First-principles data

Compound & Space group & System & Theory & Remark & Result \\
\hline
ordered Hf0.5Zr0.5O2 & Pc & Mg_{Hf}–Si_{Hf}, polar orthorhombic phase, Hf and Zr in alternate (001) planes, charge -2, atom: Mg with 7 O at 2.03 to 2.46 Å, part of the defect & PBEsol ΔSCF on r2SCAN geometries & such values missed their lab check, which had only other elements; the frozen core may make Mg's shifts 10 to 20% too large & Mg 2p XPS chemical shift vs. Mg on the Hf site (q = -2) 0.15 eV \\
cubic C & Fd-3m & Be_{C}–Mg_{C}, charge -2, atom: Mg with 1 Be at 1.92 Å and 12 C at 1.92 to 2.60 Å, part of the defect & r2SCAN ΔSCF & such values missed their lab check, which had only other elements; one k-point can split like atoms by about 0.3 eV; the frozen core may make Mg's shifts 10 to 20% too large & Mg 2p XPS chemical shift vs. Mg on the C site (q = -2) 1.33 eV; initial-state component of the Mg 2p XPS chemical shift, referenced to magnesium substituting for carbon in the -2 charge state 1.16 eV; final-state component of the Mg 2p CLS (vs. Mg_C with q = -2) 0.17 eV \\
4H-SiC & - & As_{Si}–Mg_{Si}, 4H polytype, charge -1, on the Si site with 4 C at 1.88 to 1.89 Å, atom: Mg with 4 C at 2.07 to 2.09 Å, part of the defect & r2SCAN ΔSCF & such values missed their lab check, which had only other elements; the frozen core may make Mg's shifts 10 to 20% too large & Mg 2p XPS chemical shift vs. Mg on the Si site (q = -2) 0.42 eV; initial-state component of the Mg 2p XPS chemical shift, referenced to magnesium substituting for silicon in the -2 charge state 0.41 eV; final-state component of the Mg 2p CLS (vs. Mg_Si with q = -2) 0.01 eV \\